Calculated properties

1. clean (110) surface of copper, reaction Ru(tmm)(CO)3 → C7H5O3Ru* + H* (by C-H scission; Ru(tmm)(CO)3 = tricarbonyl(trimethylenemethane)ruthenium), 1.08 nm² periodic slab model: RPBE//r2SCAN+rVV10 (remark: r2SCAN+rVV10 missed its lab check on barriers; a higher saddle may lie on the way; the adsorbed molecule has a nearly broken bond) ΔE‡ (from the adsorbed state) 1.19 eV
2. bare TiN(100), tris(methylcyclopentadienyl)yttrium adsorbed on a full inhibitor layer of aniline (bound by aniline → C6H6N* + ½ H2; 4.5 per nm²), 1.78 nm² cell, gas at 10 Pa: transition-state theory on r2SCAN+rVV10 (remark: not checked against measurements; with estimated vibrations) log10 of the equilibrium fractional coverage by the intact molecule at 250 °C, ignoring reactions -9.9
3. 0.25 ML O(hcp)/Ru(0001) in the (2×2) phase, MoO2Cl2 adsorbed on a full inhibitor layer of aniline (bound by aniline → C6H6N* + ½ H2; 4.0 per nm²), less one molecule per cell,, 1.76 nm² periodic slab model: r2SCAN+rVV10 nearest-neighbour distance from the molecule's Mo to surface Ru 2.69 Å, nearest-neighbour distance from the molecule's Mo to surface O 2.07 Å, height of the precursor Mo atom above the topmost heavy atom of the undisturbed layer -3.3 Å, adsorbate net charge from Bader analysis -0.83 e
4. W(110), with half a layer of O in threefold hollows (2×1), tetrakis(dimethylamido)hafnium adsorbed on a full inhibitor layer of butanethiol (bound by BuSH → C4H9S* + ½ H2; 5.3 per nm²), 1.70 nm² cell, gas at 10 Pa: transition-state theory on optB88-vdW//r2SCAN+rVV10 (remark: not checked against measurements; with estimated vibrations) log10 of the equilibrium fractional coverage by the intact molecule at 250 °C, ignoring reactions -8.1
5. amorphous SiO2 with 4.1 OH per nm², reaction O-H* + Ta(NtBu)(NMe2)3 → O-Ta(NHtBu)(NMe2)3* (Ta(NtBu)(NMe2)3 = (tert-butylimido)tris(dimethylamido)tantalum) at a full inhibitor layer of (dimethylamino)trimethylsilane (bound by SiMe3(NMe2) + H* → SiC3H9* + C2H7N; 2.8 per nm²), less one molecule per cell,, 1.45 nm² cell: HSE06-D3(BJ)//r2SCAN+rVV10 (remark: not checked against measurements; one patch of a glass that a learned potential made; the slab has a lower form) ΔE_rxn (separated reactants → adsorbed products) -1.16 eV
6. amorphous Al2O3 surface bearing 7.2 OH groups per nm², reaction O-H* + InMe3 → O-InMe2* + CH4 (InMe3 = trimethylindium) at a full inhibitor layer of aniline (bound by aniline + OH* → C6H6N* + H2O; 4.5 per nm²), lateral cell area 1.11 nm², under 10 Pa of gas: transition-state theory on rev-vdW-DF2//r2SCAN+rVV10 (remark: not checked against measurements; one patch of a glass that a learned potential made; the slab has a lower form; with estimated vibrations) Arrhenius activation energy for reaction from the adsorbed state (250 °C) 1.54 eV, log k (base 10, k in s⁻¹) for the surface reaction from the adsorbed state at 250 °C -5.7, log10 of the reverse rate constant in s⁻¹ at 250 °C 3.9, log10 of the reaction probability at 250 °C -19.3
7. clean amorphous HfO2, reaction Ru(PhEt)(Et-chd) → Ru(PhEt)* + Et-chd (Ru(PhEt)(Et-chd) = (1-ethyl-1,4-cyclohexadiene)(ethylbenzene)ruthenium), 1.19 nm² periodic slab model: rev-vdW-DF2//r2SCAN+rVV10 (remark: r2SCAN+rVV10 missed its lab check on barriers; a lower path may exist; crowded by its periodic images; one patch of a glass that a learned potential made) ΔE‡ (from the adsorbed state) 1.63 eV, E_TS relative to the separated reactants 0.22 eV
8. wurtzite CoO(0001) with 5.7 bridging OH per nm² (a model of cobalt's native oxide), reaction Ru(tmm)(CO)3 → C7H5O3Ru* + H* (by C-H scission; Ru(tmm)(CO)3 = tricarbonyl(trimethylenemethane)ruthenium) at a full inhibitor layer of ethanol (bound by EtOH + OH* → C2H5O* + H2O; 5.7 per nm²), 1.40 nm² cell, gas at 10 Pa: transition-state theory on optB88-vdW//r2SCAN+rVV10 (remark: not checked against measurements; an unconfirmed saddle; the inhibitors move aside, over an unknown barrier; this method nearly closes the oxide's gap; with estimated vibrations) Arrhenius activation energy for reaction from the adsorbed state (250 °C) 2.75 eV, log k (base 10, k in s⁻¹) for the surface reaction from the adsorbed state at 250 °C -13.6, log10(r_fwd / s⁻¹) per site at 250 °C, reverse reaction neglected -24.0
9. wurtzite-phase ZnO(0001) hydroxylated to a coverage of 5.6 bridge-bonded OH per nm², reaction O-[C3H9Si]* + Hf(NMe2)4 → O-Hf(NMe2)3* + [C3H9Si]NMe2 (Hf(NMe2)4 = tetrakis(dimethylamido)hafnium) at a full inhibitor layer of (dimethylamino)trimethylsilane (bound by SiMe3(NMe2) + H* → SiC3H9* + C2H7N; 2.8 per nm²), less one molecule per cell,, lateral cell area 1.44 nm², under 10 Pa of gas: transition-state theory on HSE06-D3(BJ)//r2SCAN+rVV10 (remark: not checked against measurements; an unconfirmed saddle; the polar slab has an unscreened field; with estimated vibrations) log k (base 10, k in s⁻¹) for the surface reaction from the adsorbed state at 250 °C -2.3
10. 2×1 reconstruction of Si(100) with one OH and one H coadsorbed on each dimer and OH at the same end of every dimer in a row, reaction Si-H* + RuCp2 → Si-Ru(C5H5)* + CpH (with further changes of bonds; RuCp2 = bis(cyclopentadienyl)ruthenium), 1.18 nm² periodic slab model: r2SCAN+rVV10 (remark: not checked against measurements; the gaseous product is hardly bound there) ΔE_rxn (separated reactants → adsorbed products) 1.37 eV
11. amorphous WO3 with 4.1 OH per nm² (a model of tungsten's native oxide), carrying the product of O-H* + RuCpEt(CO)2 → O-Ru(C5H5)(CO)2* + C2H6, H2 adsorbed, 1.46 nm² periodic slab model: HSE06-D3(BJ)//r2SCAN+rVV10 (remark: not checked against measurements; one patch of a glass that a learned potential made; the precursor's own reaction is doubtful) adsorption energy of the intact molecule, negative when bound -0.12 eV
12. amorphous MoO3 with 4.1 × 10¹⁴ OH/cm² (model of Mo native oxide), reaction Ru(EtCp)2 → C14H17Ru* + H* (by C-H scission; Ru(EtCp)2 = bis(ethylcyclopentadienyl)ruthenium) at a full inhibitor layer of pyridine (bound by pyridine → C5H4N* + H*; 2.0 per nm²), lateral cell area 1.46 nm², under 10 Pa of gas: transition-state theory on rev-vdW-DF2//r2SCAN+rVV10 (remark: not checked against measurements; a higher saddle may lie on the way; a structure isn't fully relaxed; from a constrained structure, not a true saddle; its electronic state is in doubt; one patch of a glass that a learned potential made; with estimated vibrations) log k (base 10, k in s⁻¹) for the surface reaction from the adsorbed state at 250 °C -21.2
13. bare Rh(111), reaction Ru(tmm)(CO)3 → C7H5O3Ru* + H* (by C-H scission; Ru(tmm)(CO)3 = tricarbonyl(trimethylenemethane)ruthenium) at a full inhibitor layer of (dimethylamino)trimethylsilane (bound by SiMe3(NMe2) → SiC5H14N* + ½ H2; 2.0 per nm²), 0.99 nm² cell, gas at 10 Pa: transition-state theory on r2SCAN+rVV10 (remark: not checked against measurements; r2SCAN+rVV10's magnetism here may be an artefact; with estimated vibrations) Arrhenius activation energy for reaction from the adsorbed state (250 °C) 0.95 eV, lg(A/s⁻¹) for the forward reaction of the adsorbed reactant, T = 250 °C 11.3, log k (base 10, k in s⁻¹) for the surface reaction from the adsorbed state at 250 °C 2.2, log10 of the reverse rate constant in s⁻¹ at 250 °C 7.8, log10 of the reaction probability at 250 °C -8.8
14. clean (110) surface of molybdenum, Mo(CO)6 adsorbed on a full inhibitor layer of butyltrihydroxysilane (bound by Si(nBu)(OH)3 → SiC4H11O3* + ½ H2; 5.2 per nm²), less one molecule per cell,, lateral cell area 1.54 nm², under 10 Pa of gas: transition-state theory on optB88-vdW//r2SCAN+rVV10 (remark: not checked against measurements; the reference layer relaxed to a lower form; with estimated vibrations) log10 of the equilibrium fractional coverage by the intact molecule at 250 °C, ignoring reactions -7.1
15. clean (111) surface of platinum, methoxo(methyl)bis(methylcyclopentadienyl)hafnium adsorbed, 1.07 nm² periodic slab model: RPBE//r2SCAN+rVV10 (remark: not checked against measurements; its electronic state is in doubt) adsorption energy of the intact molecule, negative when bound 0.00 eV
16. disordered RuO2 layer on Ru(0001), with 3.8 OH per nm² (a model of ruthenium's native oxide), reaction Ru(tmm)(CO)3 → Ru(tmm)(CO)2* + CO (Ru(tmm)(CO)3 = tricarbonyl(trimethylenemethane)ruthenium) at a full inhibitor layer of 3-hexyne (bound by hexyne → C6H10*; 0.6 per nm²), 1.57 nm² cell, gas at 10 Pa: transition-state theory on optB88-vdW//r2SCAN+rVV10 (remark: not checked against measurements; a spectator ligand has slipped on or left its metal; from a constrained structure, not a true saddle; its electronic state is in doubt; one patch of a glass that a learned potential made; the true top may be higher; with estimated vibrations) log k (base 10, k in s⁻¹) for the surface reaction from the adsorbed state at 250 °C -0.7, log10 of the reaction probability at 250 °C -9.1
17. clean (111) surface of iridium, reaction MoF6 → MoF5* + F*, 1.02 nm² periodic slab model: r2SCAN+rVV10 (remark: this method missed its lab check on barriers; a higher saddle may lie on the way; the saddle may be that of another motion) E_TS relative to the separated reactants -0.79 eV